Calculated properties

1. gaseous WH(OH)Cl4: ωB97X-D3(BJ) permanent electric dipole moment (μ) 0.69 D
2. gaseous TiCl(NH3), name: amminechlorotitanium: ωB97M-V without VV10//ωB97X-D3(BJ) (remark: a ground state's spin is unsure) magnitude of the dipole moment 8.89 D
3. gaseous GaMe2(NHtBu), name: (tert-butylamido)dimethylgallium: ωB97M-V without VV10//ωB97X-D3(BJ) magnitude of the dipole moment 0.25 D
4. gaseous GeH2(OMe2): PBE0-D3(BJ) molecular dipole 3.90 D, E_HOMO -5.87 eV, calculated HOMO-LUMO separation 5.11 eV, zero point energy 250.5 kJ mol⁻¹, standard entropy S° at 298 K 351 J/(mol K), strongest infrared absorption peak, harmonic wavenumber 1878 1/cm
5. gaseous BMe2(hfac), hfac: hexafluoroacetylacetonato: PBE0-D3(BJ) molecular dipole 1.67 D, E_HOMO -7.85 eV, calculated HOMO-LUMO separation 4.42 eV, zero point energy 385.5 kJ mol⁻¹, standard entropy S° at 298 K 522 J/(mol K), strongest infrared absorption peak, harmonic wavenumber 1276 1/cm
6. an isolated pair of neutral Mg and Ru atoms, lowest electronic state found, positive if the Ru end is positive: scalar-relativistic r2SCAN dipole moment with the atoms 1.8 Å apart -0.35 D, dipole moment with the atoms 2 Å apart -0.68 D, dipole moment with the atoms 2.2 Å apart -0.91 D, dipole moment with the atoms 2.4 Å apart -0.24 D
7. an isolated pair of neutral Cr and Sn atoms, lowest electronic state found, positive if the Sn end is positive: scalar-relativistic r2SCAN dipole moment with the atoms 1.3 Å apart -2.15 D, dipole moment with the atoms 1.4 Å apart -0.33 D, dipole moment with the atoms 1.5 Å apart -0.75 D, dipole moment with the atoms 1.6 Å apart -1.15 D, dipole moment with the atoms 1.8 Å apart -1.81 D, dipole moment with the atoms 2 Å apart -2.34 D
8. isolated neutral Mg–Ta atom pair, lowest-lying state found, taken as positive with the positive pole at Ta: scalar-relativistic r2SCAN dipole moment with the atoms 0.25 Å apart 1.65 D, dipole moment with the atoms 0.3 Å apart 1.56 D, dipole moment with the atoms 0.35 Å apart 1.33 D, dipole moment with the atoms 0.4 Å apart 1.07 D, dipole moment with the atoms 0.45 Å apart 0.43 D, dipole moment with the atoms 0.5 Å apart -0.40 D
9. gaseous Si(CH3)3(NH2): ωB97X-D3(BJ) permanent electric dipole moment (μ) 0.75 D
10. gaseous GeMe3(NC4H8), NC4H8: pyrrolidino: PBE0-D3(BJ) molecular dipole 0.53 D, E_HOMO -5.91 eV, calculated HOMO-LUMO separation 5.63 eV, zero point energy 601.1 kJ mol⁻¹, standard entropy S° at 298 K 470 J/(mol K), strongest infrared absorption peak, harmonic wavenumber 2916 1/cm
11. isolated neutral P–S atom pair, lowest-lying state found, taken as positive with the positive pole at S: scalar-relativistic r2SCAN dipole moment with the atoms 1.5 Å apart 0.47 D, dipole moment with the atoms 1.6 Å apart 0.23 D, dipole moment with the atoms 1.8 Å apart -0.29 D
12. gaseous Cl2: PBE0-D3(BJ) μ_D 0.00 D, E_HOMO -8.69 eV, calculated HOMO/LUMO gap, ΔE(H-L) 5.61 eV, zero-point vibration energy 3.5 kJ mol⁻¹, standard entropy S° at 298 K 223 J/(mol K)